Compound & Method & Remark & Vacancy-mediated migration barrier of substitutional W on Ir sites along [1̄11], as an W–vacancy pair [eV] & Vacancy-mediated migration barrier of substitutional W on Ir sites along [14̄5], as an W–vacancy pair [eV] \\
\hline
W GB diffusion in fcc Ir (along the Σ7 (321)[1̄11] symmetric tilt GB) & RPBE & the same calculation in r2SCAN missed its lab check & 1.50 & 1.50 \\